According to DFT-PBE, indium oxyfluoride (space group Fddd, orthorhombic) ((010) biaxial strain, ε = +0.75%) has a longest distance from F to its first shell of neighbours of 2.154 Å and a strain normal to the (010) plane of -0.756 %.

According to PBE+D3(BJ), vanadium oxytrifluoride (space group Pnc2, orthorhombic) ((100) biaxial strain, ε = +1.5%) has a longest distance from F to its first shell of neighbours of 1.912 Å and a strain normal to the (100) plane of -0.230 %.